DFT results

compound & space group & system & functional & remark & result & measured \\
\hline
monoclinic Ca$_4$AgAs & P2/m, No. 10 & - & rVV10 & - & lowest q = 0 optical phonon frequency ν$_{opt}$ (minus sign if imaginary) 39.49 cm⁻¹ & - \\
orthorhombic MgZnTh$_2$N$_4$ & Pmm2, No. 25 & - & PBEsol & - & lowest q = 0 optical phonon frequency ν$_{opt}$ (minus sign if imaginary) 75.81 cm⁻¹ & - \\
Lu2Ni2Al & Immm & - & PBEsol & - & lowest q = 0 optical phonon frequency ν$_{opt}$ (minus sign if imaginary) 107.7 cm⁻¹ & - \\
MgSc2CSn & P4/mmm & - & r2SCAN & - & lowest q = 0 optical phonon frequency ν$_{opt}$ (minus sign if imaginary) 139.2 cm⁻¹ & - \\
orthorhombic CaYSn$_2$ & Amm2, No. 38 & - & PBEsol & - & lowest q = 0 optical phonon frequency ν$_{opt}$ (minus sign if imaginary) 52.57 cm⁻¹; λ 0.443; electron MFP at room temperature 5.474 nm & - \\
copper gold nitride (Cu3AuN) & Pm-3m & - & optB88-vdW & - & lowest q = 0 optical phonon frequency ν$_{opt}$ (minus sign if imaginary) 108.5 cm⁻¹ & - \\
chalcopyrite ZnSiP2 & I-42d & at 10 GPa & r2SCAN & - & lowest q = 0 optical phonon frequency ν$_{opt}$ (minus sign if imaginary) 98.89 cm⁻¹; mean high-frequency relative permittivity 9.500; long-wavelength index of refraction (isotropic average) 3.082 & ZnSiP2 (I-42d) at ambient pressure: electronic permittivity 9.26 (in the basal plane, 300 K, infrared reflectivity), refractive index 3.31 (at 600 nm, in the basal plane, 300 K) \\
W3Si4 & I4/mmm & +1.12% shear strain between [110] and [001] & PBEsol & - & lowest q = 0 optical phonon frequency ν$_{opt}$ (minus sign if imaginary) 127.9 cm⁻¹ & - \\
hexagonal V$_4$InC$_2$As & P$\bar{6}$m2, No. 187 & - & PET-OMAD-S (machine-learned potential) & - & lowest q = 0 optical phonon frequency ν$_{opt}$ (minus sign if imaginary) 82.54 cm⁻¹ & - \\
ZrPtNi4 & F-43m & at 7.5 GPa & PBEsol & - & lowest q = 0 optical phonon frequency ν$_{opt}$ (minus sign if imaginary) 130.6 cm⁻¹ & - \\
tetragonal YZn$_6$Sb & P4/mmm, No. 123 & - & MACE-MPA-0 (machine-learned potential) & - & lowest q = 0 optical phonon frequency ν$_{opt}$ (minus sign if imaginary) -35.93 cm⁻¹ & - \\
tetragonal BaMg$_2$AgAl & I4mm, No. 107 & - & PET-OMat-S (machine-learned potential) & - & lowest q = 0 optical phonon frequency ν$_{opt}$ (minus sign if imaginary) 72.36 cm⁻¹ & - \\
Se2O & C2 & - & rVV10 & doubtful: it relaxed to a cell whose proportions differ from the given one's by over 8% & lowest q = 0 optical phonon frequency ν$_{opt}$ (minus sign if imaginary) 115.0 cm⁻¹ & - \\
Mg2CdO3 & P-3m1 & -0.8% biaxial strain in the (10-10) plane & PBEsol & - & lowest q = 0 optical phonon frequency ν$_{opt}$ (minus sign if imaginary) 130.0 cm⁻¹; average lattice thermal conductivity at room temperature 10.06 W/m·K; lattice thermal conductivity perpendicular to the c axis at room temperature 11.26 W/m·K; mean κ$_{lat}$ of the monoisotopic crystal at room temperature 10.37 W/m·K & - \\
cubic Pd$_3$In & Pm$\bar{3}$m, No. 221 & +2% uniaxial strain along [001], other dimensions held & r2SCAN & - & lowest q = 0 optical phonon frequency ν$_{opt}$ (minus sign if imaginary) 109.5 cm⁻¹ & - \\
BaYF5 & P4/mmm & - & PBEsol & - & lowest q = 0 optical phonon frequency ν$_{opt}$ (minus sign if imaginary) 89.31 cm⁻¹; mean high-frequency relative permittivity 2.735; long-wavelength index of refraction (isotropic average) 1.654; n$_e$ − n$_o$ -0.025 & - \\